DFT results

Within PET-OMat-S (machine-learned potential), Co5Pt (P2/m) is found to have a B_0 of 169 GPa.